Simulation summary

| Crystal | Symmetry | Theory | Static refractive index n(0) | Clamped-ion dielectric permittivity ε(∞) | Index of refraction n for 589 nm light | Birefringence Δn at long wavelengths | Birefringence at 589 nm | Abbe number |
|---|---|---|---|---|---|---|---|---|
| Ca1 F5 Lu1 | C2/c, No. 15 | r2SCAN shifted to the HSE06 gap | 1.54 | 2.36 | 1.54 | 0.025 | 0.026 | 110 |